Simulation summary

Compound; Symmetry; System; Functional; Result
Mo2ZrO8; #31; uniaxially strained by -2% along [001]; DFT-r2SCAN; "strain energy E_s 2.167 meV atom⁻¹; stress along the uniaxial loading direction (positive for tension) -1.845 GPa"
double perovskite WCa3O6; -; (100) in-plane biaxial strain of +1.2%; DFT-PBEsol; "strain energy E_s 2.696 meV atom⁻¹; average in-plane stress (tensile positive) 2.815 GPa"
half-Heusler CoTiSb; -; (001) in-plane biaxial strain of -0.75%; DFT-r2SCAN; "strain energy E_s 2.227 meV atom⁻¹; average in-plane stress (tensile positive) -2.511 GPa"
Pt2Nb; #71; +3% shear deformation between [100] and [001]; PET-OMAD-S (machine-learned potential); "strain energy E_s 3.274 meV atom⁻¹; shear stress component 2.231 GPa"
BN; #216; +4.5% shear deformation between [110] and [001]; SCAN+rVV10; "strain energy E_s 17.37 meV atom⁻¹; shear stress component 21.14 GPa"
GaCo2Y3; #123; (001) in-plane biaxial strain of -2.25%, no out-of-plane cell relaxation; SevenNet-l3i5 (machine-learned potential); "strain energy E_s 12.86 meV atom⁻¹; average in-plane stress (tensile positive) -4.774 GPa"
Pb5Sn3O12; #1; (001) in-plane biaxial strain of +1%, no out-of-plane cell relaxation; MACE-MPA-0 (machine-learned potential); "strain energy E_s 1.681 meV atom⁻¹; average in-plane stress (tensile positive) 1.689 GPa"
Ca3ZnO4; Cmmm; -2.4% uniaxial strain along [001], other dimensions held; DFT-r2SCAN; "strain energy E_s 5.352 meV atom⁻¹; stress along the uniaxial loading direction (positive for tension) -5.795 GPa"
ordered Mg0.5Hg0.5Te; #115; (001) in-plane biaxial strain of -1%; BLYP; "strain energy E_s 0.964 meV atom⁻¹; average in-plane stress (tensile positive) -0.406 GPa"
Al2PAs; P-4m2; +2.4% uniaxial strain along [001]; GFN1-xTB (tight binding); "strain energy E_s 2.385 meV atom⁻¹; stress along the uniaxial loading direction (positive for tension) 1.538 GPa"
ε-Ti2N; #136; (110) in-plane biaxial strain of -3%; MACE-MPA-0 (machine-learned potential); "strain energy E_s 33.61 meV atom⁻¹; average in-plane stress (tensile positive) -15.35 GPa"
α-Ti; #194; uniaxially strained by -0.5% along [11-20]; MEAM (force field); "strain energy E_s 0.171 meV atom⁻¹; stress along the uniaxial loading direction (positive for tension) -0.625 GPa"